DFT results

With HSE06, we obtain for rhombohedral strontium lead platinum fluoride SrPbPt₂F₁₂ (R3̄m) an energy of mixing from PbPtF6 and SrPtF6 in the R-3m structure of 0.013 meV/atom.